Relaxed structures from a DFT study of the aqueous cleavage of the Hf-N bond of HfF3-NH2 (a cluster model of the oxidised surface of a nitride of Hf) by F⁻; 3 further explicit waters

They can include metastable forms and fragments. Learned potentials proposed many of the starting structures.

The reactants' complex (4 F, 8 H, 1 Hf, 1 N and 3 O atoms, charge -1, singlet), relaxed in B3LYP-D4 in a continuum of water:
17
pbc="F F F"
F -1.136 1.4 -2.294
Hf -0.279 0.634 -0.658
F 0.758 2.309 -0.268
F -0.826 -1.246 -1.087
N 1.532 0.23 -2.188
F 0.347 -2.114 2.173
O 1.05 -0.321 0.793
O -1.809 0.98 0.622
O -2.17 -1.206 2.354
H 1.787 1.07 -2.714
H 2.385 -0.087 -1.716
H 1.706 0.209 1.269
H 0.742 -1.165 1.441
H 1.302 -0.488 -2.882
H -2.027 1.813 1.063
H -2.1 -0.424 1.761
H -1.263 -1.593 2.331

The products' complex (4 F, 8 H, 1 Hf, 1 N and 3 O atoms, charge -1, singlet), relaxed in B3LYP-D4 in a continuum of water:
17
pbc="F F F"
F -1.468 0.881 -0.824
Hf -0.37 -0.582 -1.711
F -2.096 -1.351 -2.493
F -0.163 0.494 -3.436
N -0.663 0.066 2.176
F 0.644 -2.145 -2.529
O -0.579 -1.644 0.088
O 1.416 0.302 -1.03
O 1.41 1.71 1.211
H -1.577 0.529 2.212
H -0.464 -0.353 3.089
H -0.118 -2.48 0.247
H 2.05 0.658 -1.667
H 0.077 0.766 1.933
H -0.664 -0.679 1.411
H 1.438 1.219 0.334
H 1.126 2.609 0.989

An intermediate (4 F, 8 H, 1 Hf, 1 N and 3 O atoms, charge -1, singlet), relaxed in B3LYP-D4 in a continuum of water:
17
pbc="F F F"
F -1.605 1.953 1.054
Hf -0.077 0.668 0.775
F 1.284 -0.816 0.763
F -1.381 -0.613 -0.133
N -0.916 -0.362 2.776
F 1.045 1.701 2.091
O 1.464 -0.091 -2.938
O -0.542 -1.977 -2.382
O 0.641 1.53 -0.93
H -1.746 -0.938 2.607
H -0.224 -0.974 3.217
H -1.182 0.33 3.482
H 2.351 -0.404 -2.704
H 0.195 -1.378 -2.636
H -0.902 -1.557 -1.574
H 1.208 0.528 -2.203
H 0.387 2.401 -1.265

A reactant or product on its own (3 F, 2 H, 1 Hf and 1 N atoms, singlet), relaxed in B3LYP-D4 in a continuum of water:
7
pbc="F F F"
N -0.289 0.734 0.953
Hf 0.154 -0.45 -0.626
F 2.086 -0.776 -0.618
F -0.419 0.489 -2.238
F -0.733 -2.159 -0.303
H -0.508 1.731 0.903
H -0.292 0.431 1.929
